Calculated properties

1. ZrSc2Pt3Pd3In3 [Imm2], +2% (100) biaxial strain: r²SCAN lowest optical phonon at the zone centre (negative if imaginary) 35.52 cm⁻¹
2. Cs2RbTlPd2S4 [Cm]: GGA-PBEsol lowest optical phonon at the zone centre (negative if imaginary) 32.93 cm⁻¹
3. TaSe2 [R-3m], (0001)-plane biaxial strain: +3%, cell clamped out of plane: rVV10 lowest optical phonon at the zone centre (negative if imaginary) 127.0 cm⁻¹
4. GaAl2N3 [Imm2], external pressure of 6 GPa: r²SCAN lowest optical phonon at the zone centre (negative if imaginary) 224.9 cm⁻¹, mean lattice thermal conductivity at 300 K 134.1 W/(m K), mean lattice thermal conductivity at 300 K with a single isotope of each element 141.8 W/(m K)
5. AgCu2AsTe4 [Pmn21]: GGA-PBEsol lowest optical phonon at the zone centre (negative if imaginary) 29.72 cm⁻¹
6. MoZr2C3 [P3m1]: GGA-PBEsol lowest optical phonon at the zone centre (negative if imaginary) 66.81 cm⁻¹
7. TiNb2Mo3 [Cmm2]: HSE06 lowest optical phonon at the zone centre (negative if imaginary) 58.10 cm⁻¹
8. Co2AgAl [P3m1], +1% uniaxial strain along [1-100]: EAM (force field) lowest optical phonon at the zone centre (negative if imaginary) 71.11 cm⁻¹
9. La4PAsBiSb [P2/m]: GGA-PBEsol lowest optical phonon at the zone centre (negative if imaginary) 61.94 cm⁻¹
10. Bi2CrAlO6 [R3], in the Bi2CrGaO6 lattice: GGA-PBEsol lowest optical phonon at the zone centre (negative if imaginary) 76.58 cm⁻¹
11. H3OCl [R3m]: r2SCAN+D3(BJ) lowest optical phonon at the zone centre (negative if imaginary) 181.9 cm⁻¹
12. NaLiIn2Te4 [I-4], [001]–[100] shear strain: +4.5%: r²SCAN lowest optical phonon at the zone centre (negative if imaginary) 38.25 cm⁻¹, mean electronic relative permittivity 5.995, long-wavelength refractive index (mean over directions) 2.448
13. LiGaSeS [I2_12_12_1], +1.5% (001) biaxial strain: CHGNet 0.3.0 (machine-learned potential) lowest optical phonon at the zone centre (negative if imaginary) 46.93 cm⁻¹
14. Cu2SnS3 [Imm2]: LDA lowest optical phonon at the zone centre (negative if imaginary) 71.71 cm⁻¹
15. KZrF5 [Immm], -0.5% (001) biaxial strain: r²SCAN lowest optical phonon at the zone centre (negative if imaginary) 26.65 cm⁻¹, mean electronic relative permittivity 1.875, long-wavelength refractive index (mean over directions) 1.369
16. Ga3Al2N3P2 [R3m], in the Ga3Al2N3As2 lattice: PET-OMAD-S (machine-learned potential) lowest optical phonon at the zone centre (negative if imaginary) 67.73 cm⁻¹
17. cubic BN, +3.6% strain along the [001] axis, no transverse cell relaxation: non-SCC DFTB (tight binding) lowest optical phonon at the zone centre (negative if imaginary) 768.6 cm⁻¹
18. Be4IrIn [F-43m]: r²SCAN lowest optical phonon at the zone centre (negative if imaginary) 168.9 cm⁻¹, mean lattice thermal conductivity at 300 K 10.94 W/(m K), mean lattice thermal conductivity at 300 K with a single isotope of each element 10.98 W/(m K)
19. CoAgTe4 [P2/m], at 1 GPa: BLYP lowest optical phonon at the zone centre (negative if imaginary) 64.19 cm⁻¹
20. Ca2Co3Au [R-3m], -1% (10-10) biaxial strain: GGA-PBEsol lowest optical phonon at the zone centre (negative if imaginary) 115.4 cm⁻¹
21. Sc3C2 [P-3m1], at 10 GPa: MACE-MPA-0 (machine-learned potential) (remark: doubtful: it relaxed to a cell whose proportions differ from the given one's by over 8%) lowest optical phonon at the zone centre (negative if imaginary) 156.7 cm⁻¹
22. 4H-Ge, -2.4% [11-20] uniaxial strain: Tersoff (force field) lowest optical phonon at the zone centre (negative if imaginary) 75.57 cm⁻¹
23. NaAgLiSb [P6_3mc]: AM05 lowest optical phonon at the zone centre (negative if imaginary) 40.31 cm⁻¹
24. Cd2Zn4SeS5 [P1], +1% [001] uniaxial strain: GGA-PBEsol lowest optical phonon at the zone centre (negative if imaginary) 50.58 cm⁻¹, mean electronic relative permittivity 6.447, long-wavelength refractive index (mean over directions) 2.539
25. La4Pt3O8 [I4/mmm], in the La4Ni3O8 lattice: MACE-MPA-0 (machine-learned potential) lowest optical phonon at the zone centre (negative if imaginary) -145.1 cm⁻¹
26. BeZn3S2Se2 [Cmm2], -0.5% (001) biaxial strain: GGA-PBEsol lowest optical phonon at the zone centre (negative if imaginary) 77.70 cm⁻¹, mean electronic relative permittivity 6.460, long-wavelength refractive index (mean over directions) 2.542
27. NbRu2Zn [Fm-3m], at 10 GPa: r²SCAN lowest optical phonon at the zone centre (negative if imaginary) 196.8 cm⁻¹
28. In2Al2GaSb4As [Imm2]: SevenNet-l3i5 (machine-learned potential) lowest optical phonon at the zone centre (negative if imaginary) 36.07 cm⁻¹
29. Nb2WMo [C2/m]: HSE06 lowest optical phonon at the zone centre (negative if imaginary) 153.6 cm⁻¹
30. InAl4P4Sb [R3m], +1.5% uniaxial strain along [11-20]: r²SCAN lowest optical phonon at the zone centre (negative if imaginary) 42.88 cm⁻¹
31. ScV3Ru4 [P4/mmm]: GGA-PBEsol lowest optical phonon at the zone centre (negative if imaginary) 123.8 cm⁻¹
32. Ta3Ni2 [I4/mmm]: r²SCAN lowest optical phonon at the zone centre (negative if imaginary) 103.0 cm⁻¹